With DFT-LDA, we obtain for ordered Cs0.75Rb0.25F [Pm-3m] a calculated band gap of 5.31 eV.
Calculations on ordered Cs0.25Rb0.75I [Pm-3m] with PBEsol0 yield a calculated band gap of 5.47 eV.